NH₄AgWS₄ in I4̄, No. 82 | r2SCAN+rVV10 shifted to the HSE06 gap | calculated absorption onset energy minus bandgap: 0.31 eV | photon energy hν at the 10 per micron onset of direct absorption: 2.81 eV | direct contribution to the absorption coefficient at 589 nm: 0.00 per μm | ideal solar cell efficiency η (thickness L = 0.5 μm, direct absorption): 6.6 %